Computed values

DFT (r2SCAN) predicts that Bi5O12Zr2 (space group C2/m, monoclinic) has an average Bader volume per Bi atom of 18.6 Å³, an average Bader volume per Zr atom of 10.2 Å³ and an average Bader volume per O atom of 14.9 Å³. DFT (r2SCAN) gives Al15Ge4Ni3 (space group Im-3m, cubic) an average Bader volume per Ni atom of 32.4 Å³, an average Bader volume per Al atom of 10.1 Å³ and an average Bader volume per Ge atom of 29.8 Å³. r²SCAN+rVV10 gives Ba8As4OF2 (space group I4/mmm) an average Bader volume per Ba atom of 28.4 Å³, an average Bader volume per As atom of 48.8 Å³, an average Bader volume per O atom of 15.6 Å³ and an average Bader volume per F atom of 13.1 Å³. DFT (r2SCAN) gives HfFe4Rh (space group F-43m) an average Bader volume per Hf atom of 13.0 Å³, an average Bader volume per Fe atom of 12.4 Å³ and an average Bader volume per Rh atom of 18.6 Å³. r²SCAN+U gives Cl2CuF2Rb2 (space group I4/mmm, tetragonal) an average Bader volume per Rb atom of 24.3 Å³, an average Bader volume per Cu atom of 10.2 Å³, an average Bader volume per Cl atom of 31.6 Å³ and an average Bader volume per F atom of 13.9 Å³. r²SCAN+rVV10 predicts that nitrogen tetroxide (space group P2_1/c, monoclinic) has an average Bader volume per N atom of 6.3 Å³ and an average Bader volume per O atom of 15.1 Å³. DFT (r2SCAN) gives Hf4SiC2Sb (space group P-6m2) an average Bader volume per Hf atom of 13.2 Å³, an average Bader volume per Si atom of 22.9 Å³, an average Bader volume per C atom of 14.2 Å³ and an average Bader volume per Sb atom of 26.7 Å³. DFT (r2SCAN) gives Ba2F5Ga3O16Te6 (space group P4/mbm, tetragonal) an average Bader volume per Ba atom of 23.9 Å³, an average Bader volume per Ga atom of 6.8 Å³, an average Bader volume per Te atom of 18.6 Å³, an average Bader volume per O atom of 14.1 Å³ and an average Bader volume per F atom of 13.1 Å³. r²SCAN+rVV10 gives Ca2Se3Sr (space group P-3m1, trigonal) an average Bader volume per Sr atom of 19.0 Å³, an average Bader volume per Ca atom of 14.0 Å³ and an average Bader volume per Se atom of 38.9 Å³. r²SCAN+U gives Mg11Mn2O13 (space group Immm, orthorhombic) an average Bader volume per Mg atom of 4.5 Å³, an average Bader volume per Mn atom of 9.1 Å³ and an average Bader volume per O atom of 13.9 Å³. r²SCAN+rVV10 predicts that AlSbSe3 (space group Cmc2_1, orthorhombic) has an average Bader volume per Al atom of 6.6 Å³, an average Bader volume per Sb atom of 23.7 Å³ and an average Bader volume per Se atom of 35.9 Å³. r²SCAN+U gives Ni2O6WZn (space group R3, rhombohedral) an average Bader volume per Zn atom of 9.5 Å³, an average Bader volume per Ni atom of 8.8 Å³, an average Bader volume per W atom of 8.7 Å³ and an average Bader volume per O atom of 11.6 Å³. DFT (r2SCAN) predicts that Eu4F10K (space group I4/m, tetragonal) has an average Bader volume per K atom of 17.5 Å³, an average Bader volume per Eu atom of 17.3 Å³ and an average Bader volume per F atom of 15.3 Å³. r²SCAN+U gives CsF12Mo3Rb2 (space group R-3m, rhombohedral) an average Bader volume per Cs atom of 32.1 Å³, an average Bader volume per Rb atom of 30.8 Å³, an average Bader volume per Mo atom of 13.0 Å³ and an average Bader volume per F atom of 16.6 Å³. DFT (r2SCAN) gives Ag2FS (space group Imma, orthorhombic) an average Bader volume per Ag atom of 16.8 Å³, an average Bader volume per S atom of 19.7 Å³ and an average Bader volume per F atom of 11.7 Å³. DFT (r2SCAN) gives Y2AgZn5 (space group Cmcm) an average Bader volume per Y atom of 16.7 Å³, an average Bader volume per Ag atom of 27.7 Å³ and an average Bader volume per Zn atom of 18.1 Å³.